According to HSE06, Lu on Hf's site next to Ti on Hf's site in monoclinic HfO2 (P21/c) (charge +1, spin 1, about C1 symmetry, nucleus: O with 3 Hf at 2.03 to 2.16 Å, 4.04 Å from the atom with the most spin) has an integrated p spin density inside the atomic PAW sphere of 0.064 electrons.
According to HSE06, Mg on Ga's site next to Mn on Ga's site in wurtzite GaN (P63mc) (charge -1, spin 2, about Cs symmetry, nucleus: N with 1 Mn at 1.89 Å, 2 Ga at 1.92 Å and 1 Mg at 2.09 Å, 1.89 Å from the atom with the most spin) has an integrated p spin density inside the atomic PAW sphere of -0.076 electrons.
According to HSE06, a substitutional Sr impurity at the Al site in wurtzite aluminum nitride (charge 0, spin 1/2, about Cs symmetry, nucleus: N with 3 Al at 1.90 to 1.93 Å and 1 Sr at 2.28 Å, with the most spin) has an integrated p spin density inside the atomic PAW sphere of 0.499 electrons.
According to HSE06, C on Al's site next to Si on Al's site in α-Al2O3 (R-3c) (charge -1, spin 1/2, about C1 symmetry, nucleus: O with 1 Si at 1.63 Å and 2 Al at 1.84 to 1.85 Å, 2.48 Å from the atom with the most spin) has an integrated p spin density inside the atomic PAW sphere of 0.015 electrons.